First-principles data

| crystal | symmetry | case | method | remark | result |
|---|---|---|---|---|---|
| ordered Hf<sub>0.5</sub>Zr<sub>0.5</sub>O<sub>2</sub> | Pc | Rh at the Hf position (Rh<sub>Hf</sub>), polar orthorhombic phase, Hf and Zr in alternate (001) planes, charge -2, spin 1/2, about C1 symmetry, nucleus: O with 2 Zr at 2.05 to 2.17 Å and 1 Hf at 2.09 Å, 2.64 Å from the atom with the most spin | PBEsol on HSE06 geometries | - | isotropic ¹⁷O hyperfine coupling a -22.7 MHz; axial ¹⁷O hyperfine coupling b (A∥ = a + 2b) -5.05 MHz; net spin on the atom (in its Voronoi cell) 0.039 electrons |
| anosovite-type Ta<sub>3</sub>N<sub>5</sub> | - | Pt interstitial defect (Pt<sub>i</sub>) | DD-RSH-CAM | a lower state may be missing; a further charge may be stable; this method missed its lab check | lowest stable charge 0.00 e |
| (0001)-oriented wurtzite Al<sub>0.67</sub>Sc<sub>0.33</sub>N between short-circuited titanium-terminated TiN(111) electrodes | - | 8 cation planes, ordered zigzag-chain alloy, strained rock-salt TiN (film lattice), abrupt monodomain, W replacing the metal of the top electrode's first plane, P toward the top interface | RPBE on r2SCAN+rVV10 geometries | not checked against measurements; the electrode is strained by up to 5.6%; an electrode reconstructed | shift of the top interface's electron barrier from the unmodified interface's -0.33 eV |
| second transition state of Si-O bond breaking during aqueous etching of SiO<sub>2</sub> with H<sub>3</sub>PO<sub>4</sub> (modeled by the Si(OH)<sub>2</sub>F-OSiH<sub>3</sub> cluster) | - | 1 further explicit water, etchant at 1 mol/L, associative path; at this point: H transfer | ωB97M-V/SMD//B3LYP-D4 | - | Si-O Wiberg bond order (bond to the leaving group) 0.46; intrinsic atomic orbital charge on the central Si 1.93 e; intrinsic atomic orbital charge on the leaving O -0.93 e |
| Ti2AlN | P63/mmc | Sb migration by the interstitial mechanism | r2SCAN | - | magnetic moment of Sb (in the lowest state) 0 μB; relaxation volume (in the lowest state) 15.1 Å³; shortest Sb-Ti distance (in the lowest state) 2.81 Å; shortest Sb-Al distance (in the lowest state) 3.06 Å |
| BN | F-43m | Mo interstitial defect (Mo<sub>i</sub>), electrically neutral | r2SCAN | - | distance from Mo to B (the nearest B) 1.89 Å; stretching force constant between Mo and B (the nearest B) 26.8 eV/Å²; distance from Mo to B (the 2nd to 3rd nearest B) 1.92 Å; stretching force constant between Mo and B (the 2nd to 3rd nearest B) 21.9 eV/Å²; distance from Mo to B (the 4th nearest B) 1.96 Å; stretching force constant between Mo and B (the 4th nearest B) 17.4 eV/Å² |
| *Al(C<sub>2</sub>H<sub>5</sub>)<sub>3</sub> decomposition to *Al(C<sub>2</sub>H<sub>5</sub>)<sub>2</sub> + *C<sub>2</sub>H<sub>5</sub> over the Al-terminated (110) facet of Al<sub>3</sub>Ti already covered by 17.9 Ti adatoms per nm² | - | lateral cell area: 1.4 nm² | RPBE//rev-vdW-DF2 | the program warned about an electronic state; an adsorbed state may be short-lived; it may split as it lands; no saddle, and the path may rise further | energy of the proposed path's top above the adsorbed reactant 0.01 eV |
| HfBr<sub>4</sub> on the Hf/N-terminated (100) surface of HfN | - | - | rev-vdW-DF2 | - | shortest bond from adsorbate Hf to surface N 2.14 Å; shortest bond from adsorbate Hf to surface Hf 3.18 Å; shortest bond from adsorbate Br to surface Hf 2.76 Å; Hf-Br bond length within the adsorbate 2.66 Å |
| wurtzite GaN | P6<sub>3</sub>mc | Au at the Ga position (Au<sub>Ga</sub>), charge -1, spin 1/2, about C3v symmetry, nucleus: N with 3 Ga at 1.88 to 1.90 Å and 1 Au at 2.22 Å, 2.22 Å from the atom with the most spin, mean of 3 alike | r2SCAN on HSE06 geometries | - | quadrupole coupling eQVzz/h of ¹⁴N 0.60 MHz; net spin on the atom (in its Voronoi cell) 0.062 electrons |
| polar orthorhombic (Pca21) Hf0.5Zr0.5O2 with Sr on 6.25% of the cation sites and Nb on 12.5% of the cation sites | - | stress-free, one quasi-random Hf13Zr13Nb4Sr2O64 cell, uniform polarization reversal with oxygen crossing the cation planes, through Pbcm | r2SCAN+rVV10 | not checked against measurements | switching barrier 123.3 meV per formula unit; energy of the reversed state relative to the start, with the dopants left in place 0.4 meV per formula unit; spontaneous polarization (half the charge switched along c) 72.1 μC/cm² |
| Sn<sub>4</sub>Ni<sub>3</sub> | C2/m | Ni<sub>3</sub>Sn<sub>4</sub> structure type (b < c < a, β = 105°), uniaxial-stress tensile loading along [001] | RPBE | not checked against measurements | engineering tensile strain at the peak stress 10 % |
| near-interface O_i at the GaN(0001)/HfO<sub>2</sub> interface | - | at 4.4 Å from interface 2 into amorphous HfO<sub>2</sub> (GaN (000-1), N face, against HfO<sub>2</sub>), q = 0: bonded to 3 Hf + 1 O, q = -2: bonded to 4 Hf | TASK | one site in one model; a metastable level in HSE06; includes a wider rearrangement of the stack; not converged with the cell's size; the same calculation in HSE06 missed its lab check | transition level above valence band of GaN (0/-1) 0.99 eV |